* MgSc5Ir4 (P4/mmm), (101) surface, 12.3 Å film: r2SCAN-L work function 3.7 eV
* Mg3Zn8Al (Cm), neutral Al-on-Mg antisite (next to 1 Al, 3 Mg and 12 Zn), 36-atom cell: DFT-LDA density of states within about 0.4 eV of the Fermi level 0.296 states/eV per atom
* Pb4SnSSe4(100) (I4/m, no. 87), 9.5 Å thick: N12-SX electron affinity 3.2 eV
* PdZn5(010) (Cmmm, no. 65), 17.3 Å thick: r2SCAN meta-GGA work function 4.5 eV
* Li4Al2GaBSe8 (C2, no. 5): GW (G0W0@r2SCAN) theoretical band gap 4.1 eV
* SrAu2Ag2 (I4/mmm, no. 139), Li on the Ag site, sublattice concentration 1/10: HISS density of states within about 0.4 eV of the Fermi level 0.282 states/eV per atom
* Eu4NiPtCu2Al8 (Cm, no. 8): SevenNet-l3i5 (machine-learned potential) shear modulus (Hill average) 24.70 GPa, Young's modulus (Hill average) 65.04 GPa, highest zone-centre vibration of the computed cell 308.8 cm⁻¹, energy of mixing from Eu2PtCuAl4 and Eu2NiCuAl4 in the Amm2 structure -0.730 meV/atom, Poisson's ratio (Hill average) 0.317, longitudinal speed of sound in a polycrystal 3.865 km/s
* Ba3Hf2O7 (I4/mmm), V substituting for Hf, 1 in 4: SCAN theoretical widest gap near the Fermi level 0.903 eV, theoretical gap between filled and empty levels 0.899 eV
* NaAgGaAlO4 (I-4, no. 82): MACE-MPA-0 (machine-learned potential) volume 13 Å³ per atom
* TaMo2ReSe8 (Pmm2), neutral Mo vacancy (site 1 of 2), 24-atom cell: rVV10 density of states within about 0.4 eV of the Fermi level 0.471 states/eV per atom, largest spin moment on one atom 0.000 μB
* L21 NbCo2Al(110), 4.2 Å thick: r2SCAN meta-GGA net magnetic moment 0.2 μB per atom
* RuPt6Pd (P4/mmm, no. 123), neutral Pt vacancy (next to 2 Pd, 8 Pt and 2 Ru), 32-atom simulation cell: DFT (PBEsol) density of states within about 0.4 eV of the Fermi level 1.373 states/eV per atom
* Ta3Cu (Pm-3n, no. 223), neutral Cu vacancy, Ta-rich limit, 32-atom supercell: PET-OMat-S (machine-learned potential) formation energy 3.1 eV
* ordered AlAs0.25Sb0.75(11-20) (P3m1, no. 156), 4.3 Å thick: HSEsol ionization potential 5.8 eV
* YRh3B2 (P6/mmm, no. 191): HSE06 hybrid DFT density of states within about 0.4 eV of the Fermi level 0.307 states/eV per atom
* ScCoFeGe2 (I-4m2, no. 119), Zn on the Fe site, sublattice concentration 1/5: r2SCAN+rVV10 substitution energy 0.1 eV
* Ni3O8 (R-3, no. 148), S on the O site (4-fold site), sublattice concentration 1/24: HSE06 hybrid DFT (remark: not the ground state; doubtful: it includes the strain energy of another functional's geometry) substitution energy 0.6 eV
* Ca3Ga2P4 (C2/c, no. 15): r2SCAN meta-GGA hole mass (harmonic mean over directions) 0.321 m_e
* Na3VO3S (R3c, no. 161), N on the S site, sublattice concentration 1/4: CAM-B3LYP net spin moment of the cell 1 μB
* ordered HfMo0.5W0.5O5 (Pm, no. 6): r2SCAN meta-GGA energy of mixing from HfWO5 and HfMoO5 in the Pm structure 1.209 meV/atom
* Zn2SnSe4 (P-42m, no. 111): HSE06+BSE median energy of the optical transitions 4.847 eV
* AgAuIn2Te8 (P-1): r2SCAN meta-GGA density 7.065 g/cm³, mean distance to the nearest neighbour 2.807 Å, lattice constant a 6.783 Å, lattice constant b 7.317 Å, lattice constant c 8.659 Å, mean distance from Au to its 6 nearest neighbours 2.956 Å
* Sr2GaSiN (P21/m, no. 11): DFT (PBEsol) formation energy -0.7 eV per atom
* Ta6Ru5Rh (C2/m), (100) surface, 6.2 Å film: r2SCAN meta-GGA mean distance to the nearest neighbour 2.656 Å, distance between the film's outermost nuclei 4.233 Å, shortest distance between two atoms 2.605 Å
* BaSi2 (Pnma, no. 62), Be on the Si site (site 3 of 3), sublattice concentration 1/16: mBEEF (remark: doubtful: it includes the strain energy of another functional's geometry) substitution energy 2.0 eV
* ordered In0.2Ga0.2Al0.6P (P1, no. 1), neutral Al vacancy (site 2 of 3), 40-atom simulation cell: HSE06 hybrid DFT theoretical widest gap near the Fermi level 1.094 eV, theoretical gap between filled and empty levels 0.669 eV, net spin moment of the cell 3 μB, largest spin moment on one atom 0.315 μB
* GdAu2Si2(100) (I4/mmm, no. 139), 6.3 Å thick: HSE12s (remark: doubtful: it includes the strain energy of another functional's geometry) surface energy 1.3 J/m²
* Cs3AgF4(100) (Immm, no. 71), 10.1 Å thick: DFT (PBEsol) electron affinity 1.6 eV
* ordered LaAl0.25Ga0.75O3 (P-1, no. 2): r2SCAN meta-GGA highest zone-centre vibration of the computed cell 732.1 cm⁻¹, Poisson's ratio (Hill average) 0.297, longitudinal speed of sound in a polycrystal 6.613 km/s, transverse speed of sound in a polycrystal 3.554 km/s, elastic Debye temperature 522.4 K
* chalcopyrite CuBSe2 (I-42d, no. 122): DFT (PBEsol) formation energy -0.1 eV per atom
* ordered InSe0.75S0.25 (R3m, no. 160), Pb on the In site (site 1 of 4), sublattice concentration 1/16: HSE06+D3(BJ) theoretical widest gap near the Fermi level 0.355 eV, theoretical gap between filled and empty levels 0.000 eV
* ordered Sn0.5Si2.5N4 (Pm, no. 6), Ge on the Si site (site 5 of 5), sublattice concentration 1/10: GW (G0W0@r2SCAN) theoretical widest gap near the Fermi level 4.829 eV, theoretical gap between filled and empty levels 4.829 eV